Simulation summary

crystal & case & functional & remark & zero-point energy correction to the transition-state energy relative to the separated reactants [eV] \\
\hline
Si(100)-(2×1), with one H on each dimer atom, carrying the product of Si-H* + MoCp2H2 → Si-MoH2(C5H5)* + CpH & reaction MoH2(C5H5)* + H2 → MoH3* + CpH, simulation cell cross-section 1.18 nm² & r2SCAN+rVV10 & the precursor's own reaction is doubtful; the saddle covers only part of the step & 0.17 \\
amorphous Si3N4 film surface with NH2 and NH site densities of 4.3 and 4.3 nm⁻², respectively & reaction NH2* + OctPO3H2 → C8H18O3P* + NH3 (OctPO3H2 = octylphosphonic acid), simulation cell cross-section 2.33 nm² & r2SCAN+rVV10 & one patch of a glass that a learned potential made; the slab has a lower form & 0.15 \\